spinel dicobalt titanate (space group Fd-3m) (double counting: following, kelvin: 600) was studied in PBEsol+DMFT at 600 K, where its magnetic ions' share of the states at the poorer edge of the gap by DMFT, taken as 0 if there is no gap or a wide band sets it equals 19 %.